Crystal & Space group & Case & Functional & N(E) within ~0.2 eV of E$_F$ [states/eV per atom] \\
\hline
AuAg4In & C2/m & (100) surface, 8.7 Å film & r²SCAN & 0.269 \\